{"compound": "free pair of neutral sodium and cobalt atoms", "system": "collision: head-on, energy: CM frame, electronic state: lowest found", "method": "scalar-relativistic ωB97M-V", "remark": "not checked against measurements", "minimum interatomic separation R_min in a collision at 1000 eV [Å]": 0.4176, "minimum interatomic separation R_min in a collision at 3000 eV [Å]": 0.2738}
{"compound": "w-AlN", "system": "Cr(Al)", "method": "HSE06", "distance between Cr and its nearest neighbor N in the -2 charge state [Å]": 2.11, "Cr off-site displacement, q = -2 [Å]": 0.11}